Calculated properties

With DFT (PBEsol), we obtain for the (301) surface of AuTl8 (I4/mmm) a work function of 3.70 eV. Calculations on ReIr3 (P63/mmc) with r2SCAN meta-GGA yield a net moment of 0.00 μB per atom. Calculations on rhombohedral ZnGa4As4S (R3m) with r2SCAN meta-GGA yield a volume of 22.2 Å³ per atom. Calculations on trigonal YbMg2Bi2 (P-3m1) with r²SCAN+rVV10 yield a free path beyond which half of the heat is carried at 300 K by the Boltzmann equation in r2SCAN of 23.2 nm and a share of the heat-carrying phonons' scattering that is by four-phonon collisions at 300 K by the Boltzmann equation in r2SCAN of 23.6 %. With r2SCAN meta-GGA, we obtain for cubic LiPd6In8 (Pm-3m) a density of 9.42 g/cm³, an energy above competing phases of 65 meV/atom, a cohesive energy of 3.52 eV/atom and a states at Fermi level of 0.34 per eV per atom. With phonons at Γ and the response to a field (r²SCAN+rVV10), we obtain for antiperovskite Mg3AsN a static permittivity, as AMSET was given it of 29.3 and a polar phonon's effective energy of 42 meV. With r²SCAN+rVV10, we obtain for the (130) facet of orthorhombic InS a surface energy of 0.71 J/m². Calculations on GeSiO3 (R-3) with phonons at Γ and the response to a field (r²SCAN+rVV10) yield a static permittivity, as AMSET was given it of 11.6 and a polar phonon's effective energy of 82 meV.